Calculated properties

OH-terminated 4H-SiC(0001) (one OH per surface Si atom), band of the O-H stretch of hydrogen-bonded OH bonded to Hf and Si (one mode per cell) at the reacting site after the step O-H* + HfCl4 → O-HfCl3* + HCl, simulation cell of 1.0 nm² by rev-vdW-DF2 (remark: an idealized termination; the product may have lower forms) -> mean bond distance of the stretching bonds 0.992 Å
hydroxylated (101) face of α-cristobalite SiO2 with 4.9 OH nm⁻² present as single silanols, band of the Si-O stretch of OH bonded to Si (mixed with the motion of the slab's own bonds; bend of OH bonded to Si; the higher in wavenumber of 2 such; 8 modes per cell) at the reacting site before the step O-MoOCl3* + H → O-MoOCl2* + HCl (earlier: MoOCl4 binds at O-H and loses Cl as HCl), simulation cell of 1.6 nm² by rev-vdW-DF2 -> mean bond distance of the stretching bonds 1.638 Å
amorphous InGaZnO4 with 6.9 OH per nm², band of the Ga-O stretch of OH bonded to Ga and Hf (one mode per cell) at the reacting site after the step O-H* + HfCl4 → O-HfCl3* + HCl, 1.2 nm² cell by rev-vdW-DF2 (remark: one small patch, and a learned potential made the glass; the product may have lower forms) -> mean bond distance of the stretching bonds 1.935 Å
otherwise H-covered Si(001)-2×1, band of the Ge-H stretch of GeH bonded to Ge and two Si (one mode per cell) at the reacting site before the step Br* + H* → HBr(g) (at the two atoms of one dimer (Ge-Br and Ge-H)), 2.4 nm² cell by PBEsol -> mean bond distance of the stretching bonds 1.544 Å
bare ruthenium (0001) substrate, band of the C-H stretch of CH3 bonded to N (the lower in wavenumber of 2 such; 2 modes per cell) at the reacting site before the step NMe2* → MeN=CH2* + H* (earlier: NMe2 is adsorbed alone), simulation cell of 1.0 nm² by rev-vdW-DF2 -> mean bond distance of the stretching bonds 1.121 Å
amorphous Si3N4 with 4.3 NH2/nm² and 4.3 NH/nm², band of the N-H stretch of NH bonded to Hf and Si (one mode per cell) at the reacting site after the step N-H* + HfCl4 → N-HfCl3* + HCl, simulation cell of 1.2 nm² by r²SCAN+rVV10 (remark: one small patch, and a learned potential made the glass; the product may have lower forms) -> mean bond distance of the stretching bonds 1.013 Å, bond-parallel Cartesian force constant k∥ between the two bonded atoms 42.0 eV/Å²
bare molybdenum (110) substrate, band of the antisymmetric Mo-N stretch of N bonded to two C and two Mo (mixed with the skeletal bend at N bonded to two C and two Mo; one mode per cell) at the reacting site before the step NMe2* → MeN=CH2* + H* (earlier: NMe2 is adsorbed alone), simulation cell of 1.1 nm² by PBEsol -> mean bond distance of the stretching bonds 2.185 Å